{"compound": "MgMnF4", "space_group": "P21/c", "system": "O substituting for F (next to 1 Mg and 2 Mn), 1 in 24", "method": "GGA-PBEsol", "remark": "doubtful", "calculated widest band gap in the vicinity of the Fermi level [eV]": 0.881}
{"compound": "monoclinic Hg₂Zn₃Se₄Te", "space_group": "Cm, monoclinic", "system": "cadmium atom occupying a mercury lattice site (CdHg) (site 2 of 2), substitution level 1/6", "method": "vdW-DF2", "remark": "doubtful: it includes the strain energy of another functional's geometry", "substitution energy E_sub [eV]": -1.31}